formula; space group; system; method; remark; result
SnSiGe2; Cm; -; PBE; -; "density of states N(E) averaged over approximately EF ± 0.4 eV 0.086 states/eV per atom; excess enthalpy over a mechanical mixture of R3m SnSi3 and R3m SnGe3 9.399 meV/atom"
trigonal K-Na-Pb compound KNaPb7; P3m1, #156; -; PBEsol; -; density of states N(E) averaged over approximately EF ± 0.4 eV 0.525 states/eV per atom
RuB2-type OsB2; -; C(B) center, x_C = 25%; r2SCAN; -; density of states N(E) averaged over approximately EF ± 0.4 eV 0.179 states/eV per atom
hexagonal yttrium cobalt boride YCo4B; P6/mmm, #191; La(Y) center (20-fold site), substitution level 1/6; PBEsol; -; "density of states N(E) averaged over approximately EF ± 0.4 eV 1.129 states/eV per atom; spin polarization ratio near the Fermi energy -52.13 %; net μ_spin per cell 19.88 μB; maximum local spin moment 1.523 μB"
hcp Ni; P63/mmc, #194; Pt(Ni) center, x_Pt = 6.25%; PBEsol; -; "density of states N(E) averaged over approximately EF ± 0.4 eV 1.650 states/eV per atom; spin polarization ratio near the Fermi energy -66.16 %; net μ_spin per cell 9.709 μB; maximum local spin moment 0.662 μB"
orthorhombic zirconium molybdenum iridium silicide ZrMoIr2Si2; Pmn21, #31; -; r2SCAN; -; density of states N(E) averaged over approximately EF ± 0.4 eV 0.505 states/eV per atom
TaMo3S6Se2; Imm2; -; r2SCAN+rVV10+SOC; doubtful; density of states N(E) averaged over approximately EF ± 0.4 eV 0.223 states/eV per atom
orthorhombic Ti3WCN; Imm2, #44; -; PBE; -; density of states N(E) averaged over approximately EF ± 0.4 eV 0.509 states/eV per atom
tetragonal W-Mo-Cu-Al compound WMoCuAl5; P4/mmm, #123; neutral Cu(W) center, 32-atom supercell; optB88-vdW; -; density of states N(E) averaged over approximately EF ± 0.4 eV 0.222 states/eV per atom
monoclinic zirconium tungsten sulfide ZrWS4; Pc, #7; Sb(S) center (next to 5 S, 2 W and 2 Zr), x_Sb = 6.25%; r2SCAN; -; density of states N(E) averaged over approximately EF ± 0.4 eV 0.416 states/eV per atom
rhombohedral lithium platinum fluoride LiPtF6; R-3, #148; -; LAK; -; density of states N(E) averaged over approximately EF ± 0.4 eV 0.596 states/eV per atom
orthorhombic niobium tungsten molybdenum selenide NbWMo2Se8; Pmm2, #25; neutral V(Mo) center (site 2 of 2), 24-atom supercell; vdW-DF; -; density of states N(E) averaged over approximately EF ± 0.4 eV 0.631 states/eV per atom
monoclinic cobalt platinum nickel silicide Co2PtNiSi4; Pm, #6; Al(Si) center (site 1 of 4), x_Al = 25%; r2SCAN; -; density of states N(E) averaged over approximately EF ± 0.4 eV 0.362 states/eV per atom
cubic Be-Co compound BeCo; Pm-3m, #221; Al(Be) center, substitution level 1/16; PBEsol; -; "density of states N(E) averaged over approximately EF ± 0.4 eV 0.937 states/eV per atom; spin polarization ratio near the Fermi energy -36.47 %; maximum local spin moment 0.481 μB"
epsilon-W2C; -; -; RPBE; -; density of states N(E) averaged over approximately EF ± 0.4 eV 0.562 states/eV per atom
Ti2AlC MAX phase; P63/mmc, #194; -; LDA; -; density of states N(E) averaged over approximately EF ± 0.4 eV 0.393 states/eV per atom